First-principles data

Formula	Space group	Case	Method	Result
VSnPtSe6	P3m1	biaxial ε_∥ = +2%, (0001) plane	LDA	electronic DOS in a window of about ±0.2 eV centered on the Fermi energy 0.434 states/eV per atom; spin polarization near E_F 71.50 %; maximum atom-resolved spin moment 1.389 μ_B
Mn2Fe2PtNi3	Amm2	+1% uniaxial strain along [100]	PBEsol	electronic DOS in a window of about ±0.2 eV centered on the Fermi energy 0.974 states/eV per atom; spin polarization near E_F -24.15 %; maximum atom-resolved spin moment 3.128 μ_B; strain energy 0.488 meV atom⁻¹; σ (uniaxial, tension positive) 2.044 GPa
Ru	Fm-3m	-	r2SCAN	electronic DOS in a window of about ±0.2 eV centered on the Fermi energy 1.055 states/eV per atom; Fermi-surface average of v_F 6.921 10⁵ m/s
MoSi	P2_13	-	r2SCAN+rVV10	electronic DOS in a window of about ±0.2 eV centered on the Fermi energy 0.622 states/eV per atom
Mo4Ag	Fmmm	+3% axial strain in the [010] direction	PBE	electronic DOS in a window of about ±0.2 eV centered on the Fermi energy 0.678 states/eV per atom; strain energy 9.413 meV atom⁻¹; σ (uniaxial, tension positive) 6.490 GPa
SiSn	Fm-3m	-0.75% biaxial strain in the (001) plane	PBE	electronic DOS in a window of about ±0.2 eV centered on the Fermi energy 0.537 states/eV per atom; Fermi-surface average of v_F 12.65 10⁵ m/s; strain energy 1.637 meV atom⁻¹; mean in-plane stress σ_∥ (positive = tensile) -1.534 GPa
TiReSe4	P-6m2	-	PBE+D3(BJ)	electronic DOS in a window of about ±0.2 eV centered on the Fermi energy 0.676 states/eV per atom; spin polarization near E_F 24.27 %; maximum atom-resolved spin moment 0.254 μ_B
Ta2Nb2Mo2C3	C2/m	-	LDA	electronic DOS in a window of about ±0.2 eV centered on the Fermi energy 0.372 states/eV per atom